First-principles data

[evGW@r2SCAN] PbH4 in C2/c, #15, under 1 GPa pressure: calculated lowest direct band-gap energy E_dir = 7.067 eV
[DFT-PBEsol] Pb2Mg2S3Se in R3m, #160: electron effective mass m* = 0.28 m0
[DFT-PBEsol] MoRu5 in Cmmm, #65, under 3 GPa pressure: reflectance at 589 nm = 71.20 %, real refractive index (589 nm) = 3.658, k at 589 nm = 5.394, real refractive index (193 nm) = 0.751, k at 193 nm = 2.606
[DFT-HSE06] BeAg2SiS4 in C2, #5, ordered I-4 structure: unit cell dimension a = 5.630 Å, unit-cell edge length c = 9.668 Å, ρ = 4.130 g/cm³, mean NN distance = 2.232 Å